Calculations on a surface Co atom (bonded to 9 Co, and to C of the adsorbate; level with the adsorbate-free surface's top heavy atom; one of 3 alike) beside the adsorbed product of the step AlMe3 → AlMe2* + Me* on bare Co(0001) (coverage 1.19 per nm²) with r2SCAN ΔSCF on r2SCAN+rVV10 geometries (remark: its lab check passed, but had no case like this; its calibration, in a metal, may not carry over; the product may have lower forms; about the mean of a spin-split line) yield a BE(Co 2p3/2) relative to the Fermi edge with single-line experimental calibration of 778.34 eV. Calculations on boron replacing aluminum (B_Al) in indium aluminum phosphide (InAl3P4) in P-43m (chemically ordered alloy, elemental reservoirs (Δμ_i = 0 for all species)) with HSE06 hybrid DFT (remark: not checked against measurements) yield a formation energy for E_F in the middle of the band gap of 2.18 eV, a most stable charge state with the Fermi level at midgap of 0.00 e and a formation energy at the VBM for charge state 0 of 2.18 eV. Calculations on a Cl atom (bonded to 3 W of the surface; one of 3 alike) of reacted InCl3 (split into In (on W) and 3 × Cl (on W)) on pristine W(110) (surface coverage 0.88 nm⁻²) with r2SCAN ΔSCF on r2SCAN+rVV10 geometries (remark: not checked against measurements; other products may be lower) yield a Cl 2p3/2 binding energy shift relative to Cl bonded to In in gas-phase InCl3 (work function of the adsorbate-free surface added) of -1.42 eV, a Cl 2p3/2 BE shift, initial-state part (adsorbate-free surface WF added, reference: Cl bonded to In in gas-phase InCl3) of 1.53 eV and an electronic relaxation part of the work-function-corrected chlorine 2p3/2 XPS shift vs. Cl attached to In in InCl3 vapour (Φ of the adsorbate-free surface added) of -2.95 eV. With r2SCAN on r2SCAN+rVV10 geometries, we obtain for the reaction Zr-O + H2 → Zr-H + H-O of one molecule with one Zr-O bond in Zr2Al2O7 (amorphous) (at the bond with the most stable TS found) (remark: barely checked against measurements; a learned potential made the glass; probably about 0.2 eV too low, to judge by coupled cluster on molecules; the search is unsure in glasses with a metal) a transition-state energy above the molecule's lowest state beside the bond of 0.40 eV. With r2SCAN on HSE06 geometries, we obtain for a complex of germanium replacing gallium and iron replacing gallium (Ge_Ga–Fe_Ga) in beta-Ga2O3 (charge 0, spin 2, on the Ga site with 4 O at a mean 1.84 Å and the Ga site with 6 O at a mean 2.00 Å, about C1 symmetry, nucleus: O with 2 Ga at 1.79 to 1.90 Å and 1 Fe at 2.06 Å, 2.06 Å from the atom with the most spin) (remark: in a test radical the isotropic part was over 25% off the all-electron value) a ¹⁷O Fermi contact term of -13.1 MHz and an A_dip(¹⁷O) (A∥ = A_iso + 2A_dip) of -1.87 MHz. With optB88-vdW//rev-vdW-DF2, we obtain for H2O on Si-terminated NbSi2(10-12) with 13.7 O atoms per nm² preadsorbed (slab area 1.53 × 10⁻¹⁴ cm² per cell) (remark: the same calculation in rev-vdW-DF2 missed its lab check on clean surfaces; the surface itself rearranges; the layer rearranges into a lower form than its reference; the layer has a lower arrangement that the search missed; may include a further rebuilding of the surface) an adsorption energy (negative values indicate binding) of -1.10 eV and a change in adsorbate binding energy from the clean surface (positive = weakened, negative = strengthened) of -0.63 eV. With RPBE, we obtain for C substituting for Si at the coincidence interface of tetragonal MoSi2(110) with Ta-terminated WC-type TaN(0001) (one solute atom per 0.71 nm², matched at 4:9 surface cells, rotated by 0.1°, TaN strained by 2.8% and 2.5%) (remark: the same calculation in r2SCAN missed its lab check; an idealized interface, with no sites tried inside the TaN; the conductor would break within itself first) a change in Griffith work of interfacial separation per solute atom (Rice-Wang, negative if embrittling), solute on the MoSi2 fracture surface of 0.84 eV. Calculations on interstitial boron (B_i) diffusion in niobium nitride (Nb4N3) in I4/mmm (in-plane (001) diffusion, fastest direction, B kicking N out of its site) with r2SCAN+rVV10 + harmonic transition-state theory on rescaled r2SCAN geometries and vibrations (remark: not checked against measurements; a lower path may have been missed) yield a log10 of the diffusion coefficient in m²/s at 100 °C of -65.6, a log10 of the diffusion coefficient in m²/s at 400 °C of -38.7, a log10 of the diffusion coefficient in m²/s at 800 °C of -26.2, a diffusion activation energy Q (from the slope of the Arrhenius plot at 400 °C) of 4.48 eV and a base-10 logarithm of the Arrhenius prefactor for diffusion in m²/s at 400 °C of -5.1.